DFT results

Q: What does PBEsol give for Ir4Ga3Ge in P4/mmm, #123?
A: The single-crystal elastic constant C33 is 300.6 GPa, the single-crystal elastic constant C44 is 58.98 GPa, the Poisson's ratio from the Hill-averaged bulk and shear moduli is 0.363, the longitudinal wave velocity of the polycrystalline aggregate is 4.646 km/s, the aggregate shear-wave velocity VS is 2.153 km/s and the Debye temperature from elastic wave velocities is 300.1 K.

Task: estimate the PBEsol result for La3Sb2Se in P-3m1, #164.
Answer: electronic density of states near the Fermi level (within about 0.2 eV) 0.368 states/eV per atom, G_Hill 33.85 GPa, Hill Young's modulus EH 86.08 GPa, single-crystal elastic constant C11 106.3 GPa, single-crystal elastic constant C12 33.54 GPa and single-crystal elastic constant C13 49.71 GPa

Q: What does r2SCAN give for NaGaO2 in I-42d, #122 (-2% (100) biaxial strain) (remark: without LO-TO splitting)?
A: The highest optical phonon frequency at Γ is 745 cm⁻¹.

Task: estimate the SOGGA result for Zn2HgSe2Te in Cm (+0.75% shear strain between [100] and [010]).
Answer: energy relative to the unstrained structure 0.073 meV/atom and shear stress 0.126 GPa